Calculated properties

ScInN₂ (scandium indium nitride), slab cut parallel to the (010) plane, ~8 Å slab cut parallel to {110} of the cubic parent structure, with Ga occupying the outermost Sc sites
functional: PBE
electron work function: 4.9 eV

VCoSi (vanadium cobalt silicide) in F4̄3m, (1 1 0) surface, 7.6 Å slab
functional: PBEsol
electron work function: 4.5 eV